Calculated properties

At the PBEsol level, N2 Sn1 Zn1 [F-43m, #216] shows an atomic volume of 13.7 Å^3/atom.